DFT results

Ca₂PdCu (001) (P2₁/m, #11), Ca termination above Cu
functional: r2SCAN meta-GGA
outer atoms move out from slab middle (Ca): -0.19 Å

Y₅BiTe₅ (001) (C2/m, #12), a half layer of Te termination above YTe
functional: r²SCAN+rVV10
surface energy: 0.7 J/m²

YMgAg (10-10) (P-62m, #189), YMgAg termination above Mg
functional: r2SCAN meta-GGA
work function: 3.4 eV

GdₓCa₁₋ₓTiO₃ (x = 0.875) (Pnma, #62), configurationally random alloy
functional: r²SCAN+U
mixing energy: 1.2 meV/atom
interaction parameter: 0.055 eV per shared site
net spin moment: 1.05 μB/atom
density: 6.72 g/cm³
volume above Vegard's law: 0.1 %

ZrMn₆GaSn₅ (10-10) (P-6m2, #187), 2 Sn termination above 4 Mn
functional: r2SCAN meta-GGA
work function: 4.5 eV

SrMg2InGe (I4mm), (001) surface, ending in Sr over Ge
functional: r2SCAN meta-GGA
work function: 2.0 eV

MgPtAu₂O₄ (P2/m, #10)
functional: r2SCAN meta-GGA
volume: 13 Å³ per atom

Mg5ZnO6 (C2/m), (10-1) surface, ending in Mg5ZnO6 over Mg5ZnO6
functional: r2SCAN meta-GGA
filled surface states above valence top: 0.12 eV
empty surface states below conduction bottom: 0.76 eV
tensile surface stress averaged over directions: 3.6 N/m

β-Si₃N₄ (P6₃/m, #176), Hᵢ-C_N pair
functional: r2SCAN meta-GGA
transition level above valence band (+2/0): -0.62 eV
transition level above valence band (0/-2): 3.95 eV

rock salt MgO, vacancy-mediated Al diffusion on the Mg sublattice, -1 charge state
functional: RPA+ on r²SCAN's orbitals
remark: this method missed its lab check
migration barrier (in all three dimensions): 2.23 eV

BaTiO3 (C2221), K on Ba's site, site 8c at 0.01 0.33 0.1
functional: r²SCAN with HSE06 band edges
unpaired electrons (charge +1): 0.00
unpaired electrons (charge 0): 1
unpaired electrons (charge -1): 0.00

swedenborgite (NaBe₄SbO₇), (0001) slab, Sb termination above 4 O, from the bulk band edges
functional: r2SCAN meta-GGA
electron affinity: 1.6 eV